According to DFT-HSE06, the rhombohedral Ga2In2BAs5(11-20) surface [R3m, no. 160] (6.0 Å film) has a valence band maximum below the vacuum level of 4.93 eV.
According to MS2, an ultrathin sheet of orthorhombic SiTe [Cmc2_1, no. 36] (3 layers) has a valence band maximum below the vacuum level of 4.60 eV.
At the optB88-vdW level, the (11-20) surface of CsLuTe2 [P63/mmc] (11.0 Å film) shows a valence band maximum below the vacuum level of 4.01 eV.
According to DFT-HSE06, the (100) surface of Fr2MgF4 [I4/mmm] (10.5 Å film) has a valence band maximum below the vacuum level of 6.99 eV.
At the r2SCAN+D3(BJ) level, an ultrathin sheet of rhombohedral CdI2 [R-3m, no. 166] (1 layer) shows a valence band maximum below the vacuum level of 6.65 eV.
At the DFT (LDA) level, the trigonal Ba2NH(11-20) surface [P-3m1, no. 164] (3.9 Å film) shows a valence band maximum below the vacuum level of 2.08 eV.
At the DFT-r2SCAN level, the monoclinic HgTl2Br4(110) surface [C2/m, no. 12] (8.4 Å film) shows a valence band maximum below the vacuum level of 6.42 eV.
At the r2SCAN+SOC level, the tetragonal Ag2Pt5Mg(100) surface [I4/mmm, no. 139] (3.9 Å film) shows a valence band maximum below the vacuum level of 4.88 eV.